First-principles data

| formula | system | functional | remark | result |
|---|---|---|---|---|
| SiH2(NEt2)2 adsorbed on α-cristobalite SiO2(101) with 4.9 single silanols per nm² | 0.61 intact molecules per nm² | r2SCAN+rVV10 | - | deformation energy of the surface 0.22 eV; deformation energy of the adsorbate 0.11 eV; interaction energy of the deformed adsorbate and surface -1.37 eV; nonlocal dispersion term of the adsorption energy -0.48 eV |
| OH on F-terminated monoclinic HfO2(-111), 18.3 F per nm² | 0.76 intact molecules per nm² | r2SCAN+rVV10 | the surface is metastable, as it has a lower form; a bond of the surface opens | deformation energy of the surface 3.74 eV; deformation energy of the adsorbate 0.01 eV; interaction energy of the deformed adsorbate and surface -4.65 eV; nonlocal dispersion term of the adsorption energy 0.03 eV; zero-point energy change on adsorption 0.16 eV; highest harmonic wavenumber of the adsorbate 3784 cm-1 |
| SOCl2/anatase-TiO2(101), clean surface | 0.86 intact molecules per nm² | r2SCAN+rVV10 | - | deformation energy of the surface 0.14 eV; deformation energy of the adsorbate 0.04 eV; interaction energy of the deformed adsorbate and surface -1.01 eV; nonlocal dispersion term of the adsorption energy -0.29 eV; zero-point energy change on adsorption 0.02 eV; highest harmonic wavenumber of the adsorbate 1178 cm-1 |
| benzotriazole adsorbed on Si(111), with one H on each top Si atom | 0.87 intact molecules per nm² | r2SCAN+rVV10 | - | deformation energy of the surface 0.00 eV; deformation energy of the adsorbate 0.00 eV; interaction energy of the deformed adsorbate and surface -0.39 eV; nonlocal dispersion term of the adsorption energy -0.30 eV |
| Si2H6 adsorbed at the bare (100) facet of TiN | 0.86 intact molecules per nm² | r2SCAN+rVV10 | - | deformation energy of the surface 0.44 eV; deformation energy of the adsorbate 2.88 eV; interaction energy of the deformed adsorbate and surface -4.43 eV; nonlocal dispersion term of the adsorption energy -0.40 eV |
| thiophene adsorbed on amorphous Al2O3 with 7.2 OH per nm² | 0.90 intact molecules per nm² | r2SCAN+rVV10 | one small patch, and a learned potential made the glass; the surface is metastable, as it has a lower form; a bond of the surface opens | deformation energy of the surface 0.03 eV; deformation energy of the adsorbate 0.01 eV; interaction energy of the deformed adsorbate and surface -0.77 eV; nonlocal dispersion term of the adsorption energy -0.32 eV |